Simulation summary

(2 0 1) Mo2FeB2 surface (P4/mbm), terminated by B over Mo by r²SCAN -> surface energy 2.97 J/m2
GdCo2Si2 (I4/mmm), (001) surface, ending in half a plane of Gd over Si by r²SCAN -> surface energy 1.91 J/m2
(1 0 0) Nb2VSe4 surface (C2/m), terminated by half a plane of V over Se by r²SCAN -> surface energy 0.87 J/m2
(1 0 1) Ba2MnTaO6 surface (I4/mmm), terminated by half a plane of Mn over BaO2 by r²SCAN+U -> surface energy 1.38 J/m2
(1 1 0) MgGa2S4 surface (C2/c), terminated by S (out of GaS) over Ga (out of GaS), S (out of GaS), Ga (out of GaS) and S by r²SCAN -> surface energy 0.27 J/m2
(1 0 0) Ba3Zn2P4 surface (C2/m), terminated by P over Zn by r²SCAN+rVV10 -> surface energy 0.96 J/m2
C12H10N2O4SZn (C2/c), (010) surface, ending in 2 O over S, 2 O, half a plane of H, Zn, C2H2, C2N2 and C4H2 by r²SCAN+rVV10 -> surface energy 0.44 J/m2
Sn3Se4 (R-3m), (01-18) surface, ending in half a plane of SnSe2 over Se by r²SCAN+rVV10 -> surface energy 0.39 J/m2
TiPtAl (P63/mmc), (10-12) surface, ending in PtAl over 2 Ti by r²SCAN -> surface energy 1.75 J/m2
(0 1 0) Y5S7 surface (C2/m), terminated by Y5S7 over Y5S7 by r²SCAN -> surface energy 1.16 J/m2
(1 1 0) LuZrSb surface (I4/mmm), terminated by half a plane of Zr over LuSb by r²SCAN -> surface energy 1.25 J/m2
(1 0 1) La4N2Se3 surface (C2/c), terminated by N over LaSe by r²SCAN+rVV10 -> surface energy 0.69 J/m2
BaYAgSe3 (P21/m), (100) surface, ending in Ag over Se by r²SCAN+rVV10 -> surface energy 0.67 J/m2
(10-10) Gd2Zn6Ge3 surface (P-62m), terminated by Ge over Gd by r²SCAN -> surface energy 1.18 J/m2
(1 0 1) ScMg2Rh surface (I4/mmm), terminated by half a plane of Mg over Sc by r²SCAN -> surface energy 1.33 J/m2
(1 1 1) NaCl-type GdTe surface, terminated by half a plane of Te over Gd by r²SCAN+rVV10 -> surface energy 1.01 J/m2
(3 1 -1) Sr2MgTeO6 surface (C2/m), terminated by O over O by r²SCAN -> surface energy 1.40 J/m2
MnNi5 (Cmmm), (131) surface, ending in MnNi5 over MnNi5 by r²SCAN -> surface energy 2.15 J/m2
(1 1 2) LuTaO4 surface (I41/a), terminated by O over 2 O by r²SCAN -> surface energy 1.28 J/m2
(1 0 5) Sc5AsS4 surface (Immm), terminated by Sc5AsS4 over Sc5AsS4 by r²SCAN -> surface energy 0.64 J/m2
(1 1 0) Fe2TiGa surface (Fm-3m), terminated by Fe2TiGa over Fe2TiGa by r²SCAN -> surface energy 1.79 J/m2
(0 0 1) MoRu6Al5 surface (Immm), terminated by Ru2Al2 over MoRu2Al by r²SCAN -> surface energy 2.41 J/m2
(0 0 1) CsAuCl4 surface (C2/c), terminated by half a plane of Cs over Cl by r²SCAN+rVV10 -> surface energy 0.24 J/m2
(1 0 1) RbLaF4 surface (Pnma), terminated by Rb over F and F by r²SCAN -> surface energy 0.54 J/m2